Computed values

At the DFT (r2SCAN) level, Be incorporated on the Zr sublattice in t-ZrO2 (remark: this charge state isn't settled) shows a distance between Be and its nearest neighbor O in the +4 charge state of 1.55 Å, a Be dopant offset from the lattice site at q = +4 of 0.92 Å, a distance between Be and its nearest neighbor O in the +3 charge state of 1.58 Å and a Be dopant offset from the lattice site at q = +3 of 0.77 Å.